Calculations on Cu8Ga (I4/mmm) with r²SCAN (remark: without LO-TO splitting) yield a top zone-centre optical mode of 222 1/cm.
Calculations on Ag3VTe4 (P-43m) (-1% biaxial strain in the (110) plane) with GGA-PBEsol yield a ΔE vs. the undeformed cell of 0.631 meV atom⁻¹ and a direction-averaged in-plane stress σip (positive for tension) of -0.324 GPa.